Formula & Case & Theory & Remark & Result \\
\hline
diamond (space group Fd-3m) doped with 0.781 at.% substitutional antimony on carbon sites (1.4×10²¹ atoms/cm³) & neutral dopants in a periodic supercell, undoped r2SCAN lattice parameters, without SOC & LAK on r2SCAN geometries & the same calculation in HSE06 missed its lab check & optical effective mass for the same electron doping modeled by a rigid Fermi-level shift in the undoped host 0.413 m_e; unscreened plasma energy of the undoped host in the rigid-band approximation at the same electron concentration 2.15 eV \\
2H-WSe2 (P63/mmc) with Sb on 6.25% of the Se sites (2.0×10²¹ cm⁻³) & bulk layered crystal, periodic array of neutral dopants, at the undoped r2SCAN+rVV10 lattice, no spin-orbit coupling & r2SCAN on r2SCAN+rVV10 geometries & the same calculation in HSE06 missed its lab check & rigid-band optical mass of the undoped host at the same hole density 0.904 m_e; rigid-band unscreened plasma energy of the pristine host at equal hole density 1.75 eV \\